Computed values

[DFT (r2SCAN)] Ga6PdLa (P4/mmm), -3.6% biaxial strain in (110), no Poisson relaxation: near-Fermi-level density of states (DOS, window half-width ≈ 0.2 eV) = 0.257 states/eV per atom
[PBE+D3(BJ)] Sn2Zn2Au (Ccc2), +1.5% axial strain along [010] at fixed cross-section: near-Fermi-level density of states (DOS, window half-width ≈ 0.2 eV) = 0.392 states/eV per atom
[DFT-PBEsol] GaCuRu (I4mm), fixed RuCuAl cell: near-Fermi-level density of states (DOS, window half-width ≈ 0.2 eV) = 0.954 states/eV per atom, mean Fermi velocity ⟨vF⟩ = 2.988 10⁵ m/s
[PBEsol+SOC] TiTa (Cmmm), +2.4% uniaxial strain along [100], other dimensions held: near-Fermi-level density of states (DOS, window half-width ≈ 0.2 eV) = 1.850 states/eV per atom, mean Fermi velocity ⟨vF⟩ = 3.246 10⁵ m/s